r2SCAN predicts that NaAg3HfS4 in P-43m has a mass per unit volume of 4.763 g/cm3, an average nearest-neighbor distance ⟨dNN⟩ of 2.520 Å, a unit-cell edge length a of 6.107 Å and a mean distance d_avg of the 4 nearest atoms from the Hf site of 2.415 Å.
r2SCAN gives Nb6CuAg3 in Amm2 an avg. distance from Ag to its 14 NNs of 3.008 Å.
PBEsol gives TiGaSi in Cmcm (remark: without LO-TO splitting) a highest optical phonon frequency at Γ of 399 cm^-1.
PBEsol gives Mg4STe3 in Pmn21 a hole conductivity effective mass (directional harmonic mean) of 0.808 m_0, an isotropic shear modulus μ (Hill approximation) of 12.37 GPa, an isotropic Young's modulus in the Voigt–Reuss–Hill (VRH) scheme of 33.69 GPa, an isotropic Poisson ratio (VRH) of 0.362, a polycrystalline longitudinal elastic wave velocity vl of 4.034 km/s and an aggregate shear-wave velocity VS of 1.877 km/s.
HSE06 gives YLaIrZn in F-43m an atomic volume of 22.8 Å3/atom.
MACE-MPA-0+D3(BJ) (machine-learned potential) gives Rb2K2Sr3CaAs4 in Fmm2 an atomic volume of 35.4 Å3/atom.
PBEsol predicts that ordered Si2.5Ge0.5C2 in I-4 (remark: doubtful) has an effective mass of electrons of 0.24 m_0.
LDA gives LaPtSbO6 in P312 (+1.6% biaxial strain in the (0001) plane, other dimensions held) an elastic strain energy of 8.239 meV per atom and an average of the two in-plane principal stresses (tension taken as positive) of 6.230 GPa.
RS-DDH+SOC predicts that Sn3SeS5 in P3m1 (+1.5% biaxial strain in the (0001) plane, other dimensions held) has a calculated min. direct gap of 1.922 eV.
LDA predicts that Mg4ZnCd3Ga4 in P-43m has a density of states within about 0.4 eV of the Fermi energy of 0.350 states/eV per atom.
HSE03 predicts that layered hexagonal MgMoN2 ((11-20) biaxial strain, ε = +0.8%) has a calculated min. direct gap of 2.155 eV.
PBEsol gives InAl2PAs2 in P3m1 (uniaxially strained by +1% along [0001]) an elastic strain energy of 0.866 meV per atom and a uniaxial stress σ (positive in tension) of 1.186 GPa.